Computed values

We ran GGA-PBE on the niobium nickel phosphide NbNi3P2 (space group Pm) and found that its formation energy is -0.66 eV/atom.
When the indium gold antimonide InAuSb2 (space group P3m1) is calculated with SCAN (remark: doubtful: it includes the strain energy of another functional's geometry), the formation energy is -0.03 eV/atom.
When the silver indium iridium oxide AgInIr4O8 (space group F-43m) is calculated with GGA-PBE, the formation energy is -0.51 eV/atom.
We ran PW91 on cadmium thiogallate (CdGa2S4) (remark: doubtful: it includes the strain energy of another functional's geometry) and found that its formation energy is -0.75 eV/atom.
We ran GGA-PBE on a 2D form of GeBi2SeTe3 and found that its formation energy is -0.22 eV/atom.
When In2GaP2Sb (space group P3m1) is calculated with GGA-PBEsol, the formation energy is -0.14 eV/atom.
We ran r²SCAN on the rubidium iron zirconium oxide RbFeZr2O6 (space group Amm2) (remark: not the ground state; doubtful: it includes the strain energy of another functional's geometry) and found that its formation energy is -2.67 eV/atom.
We ran rSCAN on the iridium nickel silicide IrNi3Si4 (space group Pm) (remark: doubtful: it includes the strain energy of another functional's geometry) and found that its formation energy is -0.54 eV/atom.
We ran SevenNet-0 (machine-learned potential) on K2ZnZrS4 (space group F-43m) and found that its formation energy is -0.93 eV/atom.
We ran GGA-PBEsol on TiSiO4 (space group Pmn21) and found that its formation energy is -2.94 eV/atom.
We ran GGA-PBEsol on MgCd2S2Se (space group P3m1) and found that its formation energy is -0.84 eV/atom.
When In2NP (space group R3m) is calculated with PET-OMat-S (machine-learned potential), the formation energy is 0.07 eV/atom.
When GaB3N2P2 (space group Pmm2) is calculated with PET-OMAD-S+D3(BJ) (machine-learned potential), the formation energy is -0.07 eV/atom.
When the Lu-Pt-Sn compound LuPtSn2 (space group P4/mmm) is calculated with GGA-PBE (remark: doubtful: it includes the strain energy of another functional's geometry), the formation energy is -0.55 eV/atom.
When the calcium zirconium hafnium oxide Ca3Zr2HfO9 (space group P-3m1) is calculated with MACE-MPA-0 (machine-learned potential), the formation energy is -3.29 eV/atom.
When Bi3SbSe6 (space group R3m) is calculated with PBE+D3(BJ), the formation energy is -0.37 eV/atom.
When Ca2Mg4PBi3 (space group P3m1) is calculated with r²SCAN, the formation energy is -0.77 eV/atom.
When TiVO4 (space group Pmn21) is calculated with GGA-PBE, the formation energy is -2.67 eV/atom.
We ran PET-OMat-S (machine-learned potential) on Co8PN (space group P-42m) and found that its formation energy is 0.25 eV/atom.
We ran optB88-vdW on Ge5Si7 (space group P3m1) (remark: doubtful: it includes the strain energy of another functional's geometry) and found that its formation energy is 0.03 eV/atom.
We ran r²SCAN on the hafnium titanium carbide Hf4TiC5 (space group Immm) and found that its formation energy is -1.12 eV/atom.
We ran GGA-PBE on WVS2Se2 (space group P3m1) (remark: doubtful: it includes the strain energy of another functional's geometry) and found that its formation energy is -0.76 eV/atom.
When Al4P2BiSb (space group Pmm2) is calculated with GGA-PBEsol, the formation energy is -0.20 eV/atom.
We ran DFT-LDA on the gallium scandium indium nitride Ga2ScIn3N6 (space group C2) (remark: doubtful: it includes the strain energy of another functional's geometry) and found that its formation energy is -0.63 eV/atom.